First-principles data

r²SCAN predicts that Pd2SnGe (space group P21/m) has a partial DOS of Pd 4d states at EF per eV and Pd atom of 0.18, a partial DOS of Sn 5s states at EF per eV and Sn atom of 0.079, a partial DOS of Sn 5p states at EF per eV and Sn atom of 0.28, a partial DOS of Ge 4s states at EF per eV and Ge atom of 0.091 and a partial DOS of Ge 4p states at EF per eV and Ge atom of 0.30.